First-principles data

We ran r²SCAN on the (100) face of Co₂HfAl [Fm-3m, cubic] (outermost layer HfAl, subsurface 2 Co and, on the other side, outermost layer 2 Co, subsurface HfAl) and found that its average surface formation energy is 2.75 J/m² and its directionally averaged mean tensile surface stress f is 3.1 N/m. We ran r²SCAN on the (101) face of chalcopyrite BeGeP₂ (outermost layer P, subsurface Be and, on the other side, outermost layer Be, subsurface P) and found that its average surface formation energy is 1.45 J/m² and its directionally averaged mean tensile surface stress f is 1.7 N/m.